Calculated properties

Within DFT-r2SCAN, Ga3Ni2 (space group P-3m1) is found to have a density of states within about 0.2 eV of the Fermi level of 0.252 states/eV per atom.